Calculated properties

Formula & Symmetry & System & Theory & Work function [eV] \\
\hline
(101)-oriented RuCr2V3 surface & No. 123 & 8.3 Å film & HSEsol & 3.9 \\
(110)-oriented Ni4Ti surface & No. 87 & 15.9 Å film & r²SCAN+rVV10 & 4.5 \\
(100)-oriented Ru2BaO6 surface & No. 55 & 12.0 Å film & SCAN+rVV10 & 4.8 \\
(10-11)-oriented Ni6HfGe6 surface & No. 191 & 11.4 Å film & hybrid DFT (HSE06) & 4.8 \\
(110)-oriented HgPd surface & No. 198 & 11.0 Å film & BLYP & 3.8 \\
(001)-oriented Al4Cu2Ti3 surface & No. 12 & 13.5 Å film & HISS & 4.2 \\
(010)-oriented Ni2PdP surface & No. 63 & 8.3 Å film & HSE03 & 4.7 \\
Hf2Zr2TiN5 & I4mm & (110) surface, 9.0 Å film & DFT (r2SCAN) & 2.0 \\
(001)-oriented SnNbHf surface & No. 139 & 15.2 Å film & hybrid DFT (HSE06) & 3.7 \\
(100)-oriented Ni2SrP2 surface & No. 139 & 15.6 Å film & DFT (r2SCAN) & 4.0 \\
NbRu6Al5 & Immm & (001) surface, 6.4 Å film & SG4 & 4.6 \\
Ni2Co & - & (001)-oriented film, about 10 Å thick, with Pt for the outermost Ni & AM05 & 5.1 \\
(10-10)-oriented HfNbCSn surface & No. 186 & 8.4 Å film & r²SCAN+SOC & 3.8 \\
(010)-oriented BaPt2GeBi surface & No. 11 & 9.3 Å film & DFT (r2SCAN) & 3.5 \\
Ag3Cu & P4/mmm & (110) surface, 8.0 Å film & optB86b-vdW & 4.4 \\
LaGa2Ge2 & P-3m1 & (11-20) surface, 6.6 Å film & DFT (LDA) & 3.8 \\